Relaxed structures from a DFT study of interstitial Li at the P core of the 30° Shockley partial in InP (F-43m)

They can include metastable forms and reference structures, such as a clean host or a free molecule. Learned potentials proposed many of the starting structures, and made any amorphous part.

The defect in the dipole's cell (In288LiP288, charge +1), relaxed in r2SCAN:
577
Lattice="22.3452 -20.4671 0.9988 21.172 20.4671 -0.9253 0 0 16.707" pbc="T T T"
P 13.006 9.793 -0.406
In 27.545 7.21 -0.256
P 27.506 9.769 -0.257
In 15.435 10.634 -0.275
In 29.898 10.625 -0.346
P 17.894 6.39 -0.227
P 25.139 6.37 -0.195
In 20.314 7.227 -0.191
P 20.282 9.782 -0.206
In 22.695 10.626 -0.203
P 15.466 13.194 -0.249
P 22.694 13.183 -0.162
In 17.889 14.043 -0.171
In 25.096 14.033 -0.199
In 25.217 3.814 -0.134
P 17.963 16.6 -0.078
P 25.119 16.589 -0.115
In 20.384 17.47 -0.056
In 22.942 0.413 0.024
In 15.868 0.452 0.029
P 13.523 -0.461 0.138
In 27.999 -2.98 0.236
In 13.564 -3.002 0.26
P 30.53 -7.227 0.392
In 11.142 -6.608 0.438
P 32.976 -3.74 0.369
In 32.95 -6.319 0.484
P 11.211 -4.05 0.488
P 8.716 -7.295 0.619
In 6.325 -2.999 0.733
In 35.416 -2.926 0.848
P 6.391 -0.439 0.87
In 4.053 0.473 0.993
P 42.964 -0.44 1.1
In 40.568 0.423 1.167
P 4.407 3.005 1.246
P 35.62 -0.394 1.279
In 6.855 3.841 1.302
P 6.922 6.394 1.42
In 35.926 3.882 1.518
P 9.97 -0.609 1.624
P 35.971 6.437 1.559
In 9.359 7.212 1.617
P 11.894 2.929 1.719
P 33.521 3.128 1.69
In 31.145 7.28 1.703
P 31.126 9.835 1.73
In 11.796 10.677 1.664
In 14.306 3.835 1.844
P 14.245 6.388 1.764
P 28.761 6.385 1.827
P 16.653 9.788 1.824
In 26.305 10.62 1.839
In 28.826 3.822 1.888
P 21.522 6.374 1.904
In 16.671 7.232 1.852
In 23.934 7.219 1.893
P 23.899 9.776 1.883
In 19.073 10.634 1.881
P 19.09 13.191 1.92
P 26.298 13.179 1.876
In 21.502 14.044 1.936
P 31.264 -0.453 1.98
P 19.181 2.973 1.954
P 26.427 2.968 1.958
In 21.597 3.819 1.969
P 21.562 16.602 2.029
In 23.968 17.471 2.001
P 24.175 -0.443 2.11
In 12.246 0.425 2.143
In 19.349 0.426 2.134
In 26.577 0.414 2.073
P 16.939 -0.428 2.186
P 19.531 -17.484 2.298
In 21.937 -16.62 2.25
P 22.008 -14.062 2.336
In 24.423 -13.211 2.341
In 22.005 -6.393 2.341
P 21.929 -3.839 2.264
In 17.125 -2.973 2.301
In 24.345 -2.992 2.271
In 33.509 0.659 2.332
In 17.204 -13.202 2.398
P 24.447 -10.652 2.373
P 17.208 -10.644 2.428
In 19.618 -9.8 2.377
In 26.868 -9.806 2.417
P 19.591 -7.242 2.36
P 26.858 -7.248 2.386
P 14.695 -3.853 2.423
P 29.233 -3.838 2.357
In 31.654 -2.95 2.394
In 14.829 -6.459 2.451
In 29.281 -6.395 2.461
In 9.887 -3.049 2.467
P 31.728 -10.682 2.562
In 12.375 -9.855 2.562
P 12.36 -7.263 2.607
P 34.164 -7.217 2.6
Li 12.354 -4.767 2.56
In 7.519 -6.44 2.716
In 36.598 -6.397 2.827
P 7.527 -3.887 2.779
In 7.803 0.448 2.805
P 36.658 -3.838 2.919
In 39.104 -3.008 3.017
P 2.975 -0.438 3.101
P 39.371 -0.459 3.236
In 0.584 0.436 3.162
In 36.979 0.373 3.349
P 8.133 2.939 3.377
P 37.099 2.959 3.57
In 10.59 3.734 3.746
P 10.585 6.314 3.728
In 34.773 7.263 3.663
In 32.378 3.983 3.806
P 32.344 6.515 3.796
In 13.002 7.219 3.834
P 13.006 9.79 3.772
In 29.915 10.637 3.837
In 27.552 7.227 3.918
P 27.516 9.785 3.919
In 15.431 10.64 3.902
P 15.455 13.202 3.929
P 15.53 2.982 3.971
P 30.034 2.967 3.965
In 17.96 3.825 4.028
In 25.217 3.818 4.038
P 17.889 6.378 3.952
P 25.147 6.375 3.979
In 20.309 7.224 3.987
P 20.285 9.781 3.97
In 22.698 10.631 3.975
P 22.711 13.191 4.013
In 17.879 14.043 4.01
In 25.117 14.05 3.98
In 30.124 0.387 4.108
P 22.813 2.968 4.064
P 17.942 16.6 4.112
P 25.181 16.612 4.062
In 20.361 17.465 4.127
P 27.732 -0.452 4.199
P 20.58 -0.438 4.208
In 15.676 0.446 4.242
In 22.978 0.418 4.189
P 23.132 -17.474 4.337
In 25.549 -16.61 4.341
In 20.725 -2.988 4.346
In 18.318 -16.633 4.395
P 25.63 -14.054 4.435
In 20.799 -13.213 4.43
P 23.211 -7.244 4.438
P 18.315 -3.844 4.385
P 25.564 -3.847 4.379
In 27.985 -2.994 4.42
P 13.225 -0.397 4.38
P 18.391 -14.068 4.474
In 28.053 -13.206 4.501
P 20.816 -10.651 4.465
P 28.093 -10.645 4.517
In 16.013 -9.819 4.532
In 23.232 -9.802 4.458
P 15.996 -7.262 4.543
In 18.4 -6.399 4.455
In 25.632 -6.402 4.463
P 32.99 -3.728 4.543
P 13.604 -10.652 4.624
In 30.52 -9.793 4.63
P 30.534 -7.221 4.568
In 13.523 -2.913 4.552
In 11.079 -6.423 4.734
In 32.954 -6.311 4.659
P 11.083 -3.785 4.651
P 8.702 -7.272 4.801
In 6.413 -2.989 4.915
In 35.456 -2.969 5.019
P 6.735 -0.435 4.998
In 4.285 0.433 5.138
In 33.594 0.652 5.131
P 42.883 -0.443 5.291
In 40.492 0.427 5.37
P 4.445 2.985 5.413
P 35.841 -0.471 5.482
In 6.88 3.823 5.465
P 6.933 6.383 5.584
In 35.952 3.893 5.675
P 35.978 6.445 5.74
In 9.364 7.212 5.786
In 11.795 10.678 5.839
P 11.841 2.899 5.927
P 33.565 3.105 5.862
P 14.231 6.366 5.946
In 31.136 7.287 5.903
P 31.124 9.835 5.916
In 14.276 3.805 6.036
In 28.813 3.826 6.032
P 28.754 6.387 6.001
In 16.659 7.221 6.027
P 16.649 9.78 5.997
In 26.305 10.615 6.018
P 19.192 2.977 6.129
P 26.416 2.968 6.132
In 21.605 3.822 6.145
P 21.526 6.376 6.079
In 23.937 7.218 6.068
P 23.899 9.774 6.06
In 19.07 10.628 6.056
P 19.093 13.186 6.091
P 26.289 13.171 6.06
In 21.505 14.044 6.107
P 31.47 -0.382 6.183
P 21.571 16.602 6.194
In 23.976 17.479 6.161
P 16.972 -0.432 6.285
P 24.147 -0.447 6.302
In 19.371 0.43 6.271
In 26.539 0.414 6.272
In 21.922 -16.617 6.43
P 21.924 -3.84 6.449
P 19.514 -17.481 6.475
P 22.002 -14.059 6.514
In 24.415 -13.199 6.52
P 24.448 -10.642 6.549
P 19.589 -7.24 6.55
In 22.002 -6.395 6.524
P 29.26 -3.815 6.53
In 17.122 -2.979 6.467
In 24.34 -2.995 6.452
In 17.21 -13.198 6.577
P 17.209 -10.641 6.619
In 19.618 -9.797 6.559
In 26.871 -9.796 6.597
P 26.868 -7.236 6.563
In 14.764 -6.415 6.615
In 29.293 -6.377 6.637
P 14.729 -3.858 6.566
In 31.683 -2.906 6.57
In 12.099 0.426 6.582
P 31.73 -10.683 6.735
In 12.373 -9.847 6.712
P 12.371 -7.292 6.725
P 34.161 -7.216 6.776
In 7.511 -6.455 6.919
In 9.928 -3.108 6.922
In 36.595 -6.4 7.017
P 7.532 -3.907 6.989
P 36.646 -3.843 7.126
In 39.084 -2.993 7.207
P 3.004 -0.427 7.191
In 7.678 0.454 7.23
In 0.606 0.437 7.278
P 39.311 -0.441 7.46
In 36.919 0.452 7.603
P 8.092 2.969 7.579
P 9.932 -0.629 7.734
P 37.099 3.009 7.759
In 34.762 7.271 7.843
In 10.558 3.756 7.944
P 10.575 6.33 7.908
P 13.006 9.794 7.948
In 32.365 3.898 7.954
P 32.352 6.454 7.963
In 12.997 7.224 8.011
In 29.902 10.634 8.016
P 15.557 2.98 8.143
P 29.998 2.999 8.13
P 17.895 6.39 8.127
In 27.547 7.213 8.099
P 20.283 9.783 8.147
P 27.51 9.771 8.098
In 15.435 10.634 8.079
P 15.466 13.194 8.105
In 30.177 0.451 8.212
P 22.811 2.967 8.245
In 17.972 3.841 8.199
In 25.219 3.816 8.22
P 25.141 6.371 8.159
In 20.314 7.228 8.162
In 22.695 10.627 8.152
P 22.695 13.184 8.192
In 17.889 14.043 8.182
In 25.097 14.035 8.158
P 25.134 16.59 8.238
P 27.783 -0.436 8.345
P 17.964 16.6 8.276
In 20.385 17.469 8.299
P 20.537 -0.432 8.395
In 22.944 0.414 8.378
In 15.864 0.451 8.391
P 23.139 -17.475 8.502
In 25.559 -16.613 8.501
In 20.712 -2.983 8.528
P 13.526 -0.474 8.496
In 18.33 -16.622 8.582
P 25.633 -14.057 8.6
In 20.802 -13.208 8.611
P 20.822 -10.649 8.642
In 23.236 -9.799 8.637
P 23.219 -7.241 8.615
In 18.37 -6.391 8.633
In 25.638 -6.394 8.639
P 18.303 -3.834 8.567
P 25.577 -3.838 8.553
In 27.999 -2.98 8.589
P 18.396 -14.061 8.655
In 28.06 -13.219 8.668
P 28.093 -10.655 8.691
In 15.988 -9.8 8.708
P 15.96 -7.24 8.706
P 30.53 -7.227 8.745
P 32.975 -3.74 8.722
In 13.552 -3.023 8.668
P 13.578 -10.636 8.806
In 30.519 -9.799 8.805
In 32.95 -6.319 8.837
P 11.235 -4.058 8.846
In 11.169 -6.575 8.854
P 8.733 -7.288 8.978
In 6.348 -3.004 9.091
In 35.416 -2.926 9.202
P 6.394 -0.442 9.225
In 4.058 0.471 9.348
P 42.963 -0.44 9.454
In 40.568 0.423 9.521
P 35.62 -0.394 9.632
P 4.408 3.004 9.6
In 6.857 3.837 9.659
P 6.923 6.391 9.775
In 35.927 3.88 9.872
P 35.972 6.434 9.913
P 9.978 -0.64 9.978
P 33.521 3.126 10.044
In 9.359 7.212 9.972
In 11.796 10.677 10.018
P 11.893 2.926 10.071
P 14.245 6.387 10.117
In 31.144 7.279 10.057
P 31.129 9.829 10.085
In 14.303 3.832 10.198
In 28.826 3.821 10.242
P 28.76 6.383 10.181
In 16.67 7.232 10.205
In 23.935 7.221 10.247
P 16.653 9.788 10.178
P 23.901 9.777 10.237
In 19.073 10.634 10.235
In 26.307 10.622 10.193
P 26.301 13.18 10.23
P 31.264 -0.454 10.333
P 19.184 2.977 10.308
P 26.426 2.968 10.312
In 21.598 3.822 10.323
P 21.523 6.376 10.258
P 19.09 13.191 10.274
In 21.502 14.045 10.289
In 26.577 0.413 10.427
P 21.568 16.602 10.382
In 23.977 17.469 10.353
P 16.949 -0.425 10.539
P 24.176 -0.442 10.464
In 12.242 0.418 10.496
In 19.352 0.43 10.488
In 21.936 -16.62 10.604
P 21.933 -3.838 10.619
In 24.347 -2.993 10.625
P 19.531 -17.484 10.651
P 22.008 -14.062 10.69
In 24.422 -13.211 10.695
P 24.447 -10.652 10.726
In 19.614 -9.797 10.731
P 19.587 -7.24 10.714
P 26.859 -7.248 10.739
In 22.001 -6.393 10.694
P 29.232 -3.838 10.711
In 17.109 -2.976 10.656
In 31.653 -2.951 10.748
In 33.509 0.658 10.686
In 17.202 -13.198 10.752
P 17.205 -10.641 10.782
In 26.868 -9.806 10.771
In 14.755 -6.406 10.805
In 29.281 -6.395 10.814
P 14.714 -3.849 10.771
In 9.959 -3.103 10.826
P 31.728 -10.682 10.915
In 12.372 -9.829 10.922
P 12.36 -7.274 10.969
P 34.163 -7.216 10.953
In 7.524 -6.439 11.072
P 7.56 -3.887 11.13
In 36.598 -6.397 11.181
In 7.824 0.433 11.153
P 36.658 -3.839 11.272
In 39.103 -3.008 11.371
P 2.976 -0.44 11.454
In 0.585 0.435 11.515
P 39.37 -0.459 11.59
In 36.979 0.373 11.703
P 8.136 2.93 11.73
P 37.099 2.958 11.925
In 34.774 7.259 12.017
In 10.59 3.733 12.096
P 10.585 6.313 12.082
P 32.344 6.512 12.149
P 13.006 9.789 12.126
In 32.377 3.981 12.159
In 13.001 7.218 12.187
In 29.919 10.65 12.183
P 15.527 2.974 12.323
P 30.034 2.966 12.318
P 17.887 6.376 12.305
P 25.149 6.377 12.332
In 20.308 7.223 12.341
In 27.553 7.231 12.27
P 20.285 9.78 12.324
P 27.521 9.789 12.272
In 15.431 10.64 12.256
In 22.698 10.631 12.328
P 15.454 13.201 12.282
In 25.117 14.049 12.33
P 22.814 2.97 12.418
In 17.956 3.821 12.38
In 25.218 3.82 12.392
P 22.711 13.191 12.366
In 17.878 14.043 12.364
P 25.19 16.612 12.414
In 22.979 0.419 12.543
In 30.124 0.386 12.461
P 17.943 16.6 12.465
In 20.362 17.464 12.478
P 27.732 -0.452 12.552
P 20.583 -0.438 12.561
In 15.664 0.433 12.587
P 23.132 -17.475 12.69
In 18.318 -16.632 12.749
In 25.551 -16.611 12.695
P 18.323 -3.841 12.735
P 25.564 -3.847 12.734
In 20.727 -2.988 12.701
P 13.223 -0.432 12.72
P 18.391 -14.068 12.826
P 25.63 -14.055 12.788
In 20.798 -13.212 12.783
P 20.816 -10.651 12.816
In 23.231 -9.802 12.811
P 23.211 -7.244 12.789
In 18.384 -6.396 12.804
In 25.632 -6.402 12.816
In 13.477 -2.979 12.827
In 27.985 -2.994 12.774
In 28.053 -13.207 12.854
P 28.093 -10.646 12.871
In 16.004 -9.805 12.88
P 15.979 -7.251 12.873
P 30.534 -7.221 12.922
P 32.99 -3.728 12.896
P 13.605 -10.662 12.974
In 30.52 -9.793 12.983
In 11.106 -6.365 13.018
In 32.954 -6.311 13.012
P 11.061 -3.771 13.041
P 8.729 -7.261 13.149
In 6.428 -2.998 13.258
P 6.739 -0.44 13.347
In 35.456 -2.969 13.373
In 4.29 0.43 13.489
In 33.594 0.651 13.485
P 42.883 -0.444 13.644
In 40.492 0.427 13.723
P 35.841 -0.471 13.836
P 4.447 2.982 13.766
In 6.882 3.821 13.814
P 6.934 6.381 13.937
In 35.952 3.891 14.031
P 35.979 6.443 14.095
In 9.364 7.211 14.139
P 33.565 3.104 14.216
In 11.795 10.678 14.193
P 11.841 2.895 14.278
P 14.23 6.364 14.299
In 31.136 7.288 14.253
P 31.125 9.836 14.264
In 14.276 3.803 14.385
In 28.813 3.826 14.385
P 21.525 6.375 14.433
P 28.754 6.388 14.353
In 16.658 7.22 14.38
In 23.937 7.218 14.42
P 16.648 9.779 14.351
P 23.899 9.774 14.413
In 19.07 10.627 14.409
In 26.305 10.615 14.367
P 19.092 13.185 14.445
P 26.291 13.172 14.411
P 31.47 -0.382 14.537
P 19.19 2.976 14.481
P 26.416 2.968 14.485
In 21.604 3.821 14.498
In 21.504 14.043 14.46
P 21.57 16.602 14.546
In 23.975 17.479 14.508
P 16.97 -0.434 14.633
In 19.368 0.428 14.621
In 26.539 0.414 14.626
P 24.147 -0.447 14.656
P 19.514 -17.481 14.828
In 21.922 -16.617 14.782
P 21.925 -3.84 14.805
In 17.111 -2.982 14.805
In 24.34 -2.996 14.808
P 22.002 -14.059 14.866
In 17.21 -13.197 14.927
In 24.415 -13.2 14.873
P 24.448 -10.642 14.902
In 19.618 -9.797 14.911
P 19.589 -7.24 14.894
P 26.868 -7.236 14.916
In 22.002 -6.395 14.874
P 14.717 -3.861 14.881
P 29.26 -3.815 14.884
In 31.683 -2.906 14.924
In 12.106 0.417 14.907
P 17.209 -10.641 14.962
In 12.372 -9.841 15.048
In 26.871 -9.796 14.95
P 12.365 -7.287 15.038
In 14.762 -6.415 14.954
In 29.293 -6.377 14.99
P 31.73 -10.684 15.089
P 34.161 -7.216 15.13
In 7.514 -6.456 15.25
In 9.903 -3.076 15.243
In 36.595 -6.4 15.371
P 7.522 -3.907 15.355
P 36.646 -3.843 15.48
P 3.005 -0.427 15.541
In 39.084 -2.993 15.559
In 0.607 0.437 15.631
In 7.673 0.455 15.579
P 39.312 -0.441 15.814
P 8.091 2.968 15.932
In 36.919 0.452 15.957
P 9.934 -0.618 16.091
P 37.1 3.008 16.114
In 34.761 7.272 16.194
In 10.559 3.753 16.294
In 32.365 3.899 16.307
P 10.575 6.327 16.261
P 32.352 6.457 16.315
In 12.997 7.223 16.364
P 15.556 2.981 16.496
P 29.999 3 16.483
In 30.178 0.451 16.566
P 22.809 2.965 16.599
In 17.972 3.84 16.551
P 20.533 -0.434 16.747
P 27.784 -0.435 16.698
P 23.139 -17.475 16.855
In 18.331 -16.622 16.935
In 25.559 -16.613 16.852
P 18.291 -3.837 16.912
P 25.578 -3.839 16.908
In 20.706 -2.984 16.88
P 18.396 -14.061 17.007
P 25.633 -14.057 16.953
In 20.803 -13.209 16.964
In 28.06 -13.219 17.02
P 28.093 -10.655 17.044
P 20.823 -10.649 16.994
In 23.237 -9.799 16.99
P 15.975 -7.251 17.036
P 23.219 -7.242 16.966
In 18.385 -6.394 16.98
In 25.638 -6.395 16.992
P 13.578 -10.629 17.148
In 15.996 -9.814 17.056
In 30.519 -9.799 17.158
